Simulation summary

amorphous In-Ga-Zn oxide (In:Ga:Zn = 1:3:6), metal with a share of the trapped electrons at interstitial H (charge -1; with two electrons trapped on metals)
functional: LAK ΔSCF on r2SCAN geometries
remark: not checked against measurements; a learned potential made the glass; some sites may ionize in a larger cell; most sites include a lasting rearrangement of the glass; most sites are probably less stable than at charge +1
1σ spread of the In 3d core-level binding-energy shift over 17 sites where that atom is In: 0.27 eV
1σ spread of the Zn 2p core-level binding-energy shift over 29 sites where that atom is Zn: 0.33 eV